Simulation summary

compound  space group  observed  method  remark  formation energy [eV per atom]
HgTe  P63/mmc  HgTe (F-43m): formation enthalpy -33.9 kJ/mol, or -0.176 eV/atom (298 K)  PET-MAD-S 1.6 (machine-learned potential)  doubtful: it relaxed to a cell whose proportions differ from the given one's by over 8%  -0.1